{"compound": "biaxially strained (−1.5%) clean Si(001)-(2×1)", "system": "reaction Si2H6(g) → Si2H5* + H* (dissociative adsorption) at the two atoms of one dimer (bare Si and bare Si), 2.29 nm² cell", "method": "RPBE//r²SCAN+rVV10", "remark": "r2SCAN+rVV10 missed its lab check on barriers", "energy barrier measured from the adsorbed state [eV]": 0.20, "ETS relative to separated reactants [eV]": 0.34, "reverse reaction barrier [eV]": 1.90, "overall kinetic barrier (largest cumulative energy climb between any state and a later one) [eV]": 0.34}
{"compound": "amorphous SiO2 surface with an OH density of 4.1 nm⁻²", "system": "etch step (*O)SiF3 + HF(g) + HF(g) → *OH + HF(g) + SiF4(g) (HF breaking the last Si-O back bond, with a second HF as the proton's relay; once the site has reacted with 1 HF), at a site where one Si atom starts bonded to F at 1.56, F at 1.57, F at 1.57, O at 1.59 Å, 1.45 nm² cell", "method": "ωB97M-V//r²SCAN+rVV10", "remark": "r2SCAN+rVV10 missed its lab check on barriers; one patch of a glass that a learned potential made; one site of one small amorphous model; the surface is metastable, as it has a lower form", "energy barrier from the adsorbed state [eV]": 1.42, "transition state energy with respect to the separated reactants [eV]": 0.26, "transition-state energy relative to the adsorbed products [eV]": 1.26}
{"compound": "Cl-terminated Si(001)-(2×1) with one subsurface Ge atom directly below the reaction site", "system": "reaction H2(g) + Cl* → H* + HCl(g) (exchange with a surface group; the two bonds swap partners) at a surface Si atom, 2.36 nm² cell", "method": "rev-vdW-DF2//r²SCAN+rVV10", "remark": "not checked against measurements", "energy barrier measured from the adsorbed state [eV]": 1.97, "ETS relative to separated reactants [eV]": 1.93, "energy barrier of the reverse surface reaction, from adsorbed products [eV]": 1.29}
{"compound": "β-Si3N4(0001) slab capped with 6.0 OH/nm² and 6.0 NH/nm²", "system": "etch step (*N)2(*NH)Si(OH) + HCl(g) → (*N)2(*NH)SiCl + H2O(g) (HCl replacing OH), 1.50 nm² cell", "method": "HSE06-D3(BJ)//r²SCAN+rVV10 with a CCSD(T) cluster correction", "remark": "r2SCAN+rVV10 missed its lab check on barriers; a lower path may exist; the surface is metastable, as it has a lower form", "activation energy Ea with respect to the adsorbed reactant state [eV]": 1.98, "TS energy relative to isolated reactants [eV]": 1.71, "backward activation energy Ea,b (adsorbed products as reference) [eV]": 1.80}